- amorphous mixed oxide of indium, gallium and zinc in the atomic proportions 3:1:1, O atom (bonded to 2 In, 1 Ga and 1 Zn; to 1 In, 1 Ga and 1 Zn without the defect; 3.42 Å from the defect) at interstitial H (charge -1; as a hydroxyl; nearest metals Ga at 2.4 Å, Zn at 2.5 Å, In at 2.6 Å, In at 2.8 Å and In at 2.9 Å): LAK on r2SCAN geometries (remark: such values missed their lab check; a learned potential made the glass; it may ionize in a larger cell; metals trap two of the electrons, and in HSE06 such forms are almost never as stable as charge +1; includes a lasting rearrangement of the glass) ¹⁷O C_Q 3.73 MHz
- amorphous mixed oxide of indium, gallium and zinc in the atomic proportions 1:4:1, O atom (bonded to 1 In, 1 Ga and 1 Zn; 3.51 Å from the defect) at an O vacancy holding one H (charge -1; as H on metal; the missing O was bonded to 1 In and 2 Ga; nearest metals In at 1.8 Å, Ga at 1.8 Å, Ga at 2.4 Å, Ga at 3.2 Å and Ga at 3.3 Å): DFT (r2SCAN) (remark: such values missed their lab check; a learned potential made the glass; metals trap two of the electrons, and in HSE06 such forms are almost never as stable as charge +1) ¹⁷O C_Q -3.85 MHz, η_Q 0.82
- amorphous In-Zn oxide (In:Zn = 5:1), O atom (bonded to 3 In and 1 Zn at 2.02 to 2.21 Å), defect-free, quenched sample 7: LAK on r2SCAN geometries (remark: such values missed their lab check; a learned potential made the glass) ¹⁷O C_Q 1.78 MHz
- amorphous In-Ga-Zn oxide (In:Ga:Zn = 2:1:3), O atom (bonded to 1 In and 3 Zn; 2.72 Å from the defect) at an O vacancy holding two H (charge +2; as one H on metal and a hydroxyl; the missing O was bonded to 4 In; nearest metals In at 2.2 Å, In at 2.2 Å, In at 2.5 Å, Zn at 3.0 Å and In at 3.1 Å): LAK on r2SCAN geometries (remark: such values missed their lab check; a learned potential made the glass; includes a lasting rearrangement of the glass) ¹⁷O C_Q -1.81 MHz
- amorphous In-Ga oxide (In:Ga = 2:1), O atom (bonded to 4 In at 2.10 to 2.33 Å), defect-free, quenched sample 3: LAK on r2SCAN geometries (remark: such values missed their lab check; a learned potential made the glass) ¹⁷O C_Q 2.64 MHz
- amorphous InZnO_x (In/Zn = 1/2), O atom (bonded to 3 In and 1 Zn; 3.16 Å from the defect) at an O vacancy holding two H (charge 0; as two H on metals; the missing O was bonded to 2 In and 2 Zn; nearest metals In at 2.1 Å, Zn at 2.2 Å, Zn at 2.4 Å, In at 2.8 Å and Zn at 3.0 Å): HSE06 on r2SCAN geometries (remark: such values missed their lab check; a learned potential made the glass; includes a lasting rearrangement of the glass; the sign means little, as η is near 1) ¹⁷O C_Q 2.27 MHz
- amorphous InGaO_x (In/Ga = 1/5), O atom (bonded to 1 In and 3 Ga; to 1 In and 2 Ga without the defect; 2.65 Å from the defect) at interstitial H (charge -1; as a hydroxyl; nearest metals Ga at 2.6 Å, Ga at 2.7 Å, Ga at 2.8 Å, Ga at 2.9 Å and Ga at 3.0 Å): HSE06 on r2SCAN geometries (remark: such values missed their lab check; a learned potential made the glass; metals trap two of the electrons, and in HSE06 such forms are almost never as stable as charge +1; includes a lasting rearrangement of the glass) ¹⁷O C_Q 3.67 MHz
- amorphous In-Ga-Zn oxide (In:Ga:Zn = 3:2:1), O atom (bonded to 1 In, 1 Ga and 1 Zn; 2.59 Å from the defect) at interstitial H (charge -1; as a hydroxyl; nearest metals Ga at 2.4 Å, In at 2.8 Å, Zn at 2.9 Å, Zn at 3.0 Å and Ga at 3.6 Å): LAK on r2SCAN geometries (remark: such values missed their lab check; a learned potential made the glass; it may ionize in a larger cell; metals trap two of the electrons, and in HSE06 such forms are almost never as stable as charge +1; includes a lasting rearrangement of the glass) ¹⁷O C_Q 4.15 MHz
- amorphous In-Ga oxide (In:Ga = 1:2), O atom (bonded to 1 In and 2 Ga; 1.95 Å from the defect) at interstitial H (charge -1; as a hydroxyl; nearest metals Ga at 2.5 Å, In at 2.7 Å, Ga at 2.8 Å, Ga at 3.0 Å and In at 3.1 Å): LAK on r2SCAN geometries (remark: such values missed their lab check; a learned potential made the glass; metals trap two of the electrons, and in HSE06 such forms are almost never as stable as charge +1) ¹⁷O C_Q 4.52 MHz
- amorphous mixed oxide of indium, gallium and zinc in the atomic proportions 1:3:6, O atom (bonded to 1 In and 3 Zn; 2.63 Å from the defect) at an O vacancy holding two H (charge 0; as two H on metals; the missing O was bonded to 3 In and 1 Zn; nearest metals Zn at 2.3 Å, In at 2.3 Å, In at 2.4 Å, In at 2.5 Å and In at 3.0 Å): DFT (r2SCAN) (remark: such values missed their lab check; a learned potential made the glass) ¹⁷O C_Q -2.68 MHz, η_Q 0.53
- amorphous InGaO_x (In/Ga = 3/1), O atom (bonded to 3 In at 2.09 to 2.14 Å), quenched structure 6, no defects: LAK on r2SCAN geometries (remark: such values missed their lab check; a learned potential made the glass) ¹⁷O C_Q 4.86 MHz
- amorphous Ga-Zn oxide (Ga:Zn = 5:1), O atom (bonded to 3 Ga; to 4 Ga without the defect; 2.45 Å from the defect) at an O vacancy (charge 0; the missing O was bonded to 3 Ga; nearest metals Ga at 1.4 Å, Ga at 1.6 Å, Ga at 2.0 Å, Ga at 2.8 Å and Zn at 3.1 Å): HSE06 on r2SCAN geometries (remark: such values missed their lab check; a learned potential made the glass) ¹⁷O C_Q 4.82 MHz
- amorphous Ga-Zn oxide (Ga:Zn = 1:1), O atom (bonded to 2 Ga and 1 Zn; 3.94 Å from the defect) at an O vacancy holding two H (charge +2; as one H on metal and a hydroxyl; the missing O was bonded to 2 Ga and 1 Zn; nearest metals Ga at 1.7 Å, Ga at 1.9 Å, Zn at 2.3 Å, Zn at 2.7 Å and Ga at 3.4 Å): HSE06 on r2SCAN geometries (remark: such values missed their lab check; a learned potential made the glass) ¹⁷O C_Q 6.04 MHz
- amorphous In-Ga-Zn oxide (In:Ga:Zn = 10:1:1), O atom (bonded to 2 In and 1 Ga; 3.17 Å from the defect) at an O vacancy (charge 0; the missing O was bonded to 2 In, 1 Ga and 1 Zn; nearest metals In at 1.4 Å, Ga at 1.7 Å, In at 2.5 Å, Zn at 2.6 Å and In at 3.5 Å): DFT (r2SCAN) (remark: such values missed their lab check; a learned potential made the glass) ¹⁷O C_Q -3.83 MHz, η_Q 0.36
- amorphous InGaO_x (In/Ga = 1/1), O atom (bonded to 1 In and 2 Ga; 1.90 Å from the defect) at interstitial H (charge +1; as a hydroxyl; nearest metals Ga at 2.4 Å, Ga at 2.5 Å, Ga at 2.5 Å, Ga at 2.6 Å and In at 3.2 Å): HSE06 on r2SCAN geometries (remark: such values missed their lab check; a learned potential made the glass) ¹⁷O C_Q 4.57 MHz
- amorphous InZnO_x (In/Zn = 2/1), O atom (bonded to 2 In and 2 Zn; 3.58 Å from the defect) at interstitial H (charge +1; as a hydroxyl; nearest metals In at 2.7 Å, In at 2.8 Å, Zn at 2.8 Å, In at 2.9 Å and In at 3.1 Å): HSE06 on r2SCAN geometries (remark: such values missed their lab check; a learned potential made the glass) ¹⁷O C_Q -3.00 MHz